First-principles data

AsBaHMg in P4/nmm, No. 129 | r2SCAN meta-GGA (remark: without LO-TO splitting) | ω_max(Γ) 826 cm^-1
AlGaIn3Sb5 in R3m, No. 160, applied [0001]–[1-100] shear of +1.5% | r2SCAN meta-GGA (remark: without LO-TO splitting) | ω_max(Γ) 314 cm^-1
BaSrZn2In2 in P-3m1 | SG4 (remark: without LO-TO splitting) | ω_max(Γ) 153 cm^-1
As2W in C2/m, No. 12, +3% axial strain along [010] at fixed cross-section | HSE06 hybrid DFT (remark: without LO-TO splitting) | ω_max(Γ) 305 cm^-1